DFT results

The chlorine–vacancy complex (Cl_S–V_S) in cubic ZnS (ground-state configuration in each charge state) was studied in HSE06 (remark: the pair may not be bound; not checked against measurements), where its formation energy change ΔE_form at the VBM for defect charge +3 and a -1.5% hydrostatic change in cell volume equals 240 meV, its formation energy change ΔE_form at the VBM for defect charge +3 and a +1.5% hydrostatic change in cell volume equals -243 meV, its ΔEf at -2% biaxial strain in the (001) plane, lowest-energy defect orientation, q = +3, EF = E_VBM equals 399 meV, its ΔEf at +2% biaxial strain in the (001) plane, lowest-energy defect orientation, q = +3, EF = E_VBM equals -10 meV, its formation enthalpy change of the defect in charge state +3 with uniaxial loading along [110] to -1% strain, preferred orientation, Fermi energy at the valence-band edge equals 186 meV and its formation enthalpy change of the defect in charge state +3 with uniaxial loading along [110] to +1% strain, preferred orientation, Fermi energy at the valence-band edge equals 1 meV.

Substitutional Ni on the In site at the In core of the undissociated 60° dislocation in InP (space group F-43m) (Burgers vector 1/2⟨110⟩, line along ⟨110⟩, glide plane (111), core structure: glide set, with a 5/7 ring and a single period, one defect per 16.7 Å of line) was studied in dielectric-dependent r2SCAN hybrid on r2SCAN geometries (remark: the same calculation in r2SCAN missed its lab check in Si), where its dislocation binding energy with the Fermi level at the middle of the band gap, positive if attractive, defect charge -1 in the bulk and 0 at the dislocation core equals 0.52 eV.

A Zn atom (bonded to 4 O; 3.07 Å from the defect) at interstitial H (charge +1; as a hydroxyl; nearest metals Zn at 2.4 Å, Zn at 2.6 Å, Zn at 2.8 Å, Ga at 2.9 Å and In at 3.0 Å) in non-crystalline In–Ga–Zn oxide with [In]:[Ga]:[Zn] = 1:1:2 was studied in HSE06 on r2SCAN geometries (remark: such values missed their lab check; a learned potential made the glass; includes a lasting rearrangement of the glass), where its ⁶⁷Zn quadrupole coupling C_Q (eQV_zz/h) equals 20.2 MHz.

the reaction Al(N(CH3)2)(hfac)* → Al(N(CH3)2)* + hfac* on Al/Cu-terminated θ-CuAl2(101) (hfac: hexafluoroacetylacetonate) was studied in RPBE//rev-vdW-DF2 (remark: this method puts whole depositions too far uphill; the surface itself rearranges), where its reaction energy at infinite separation of the adsorbed species equals 1.44 eV.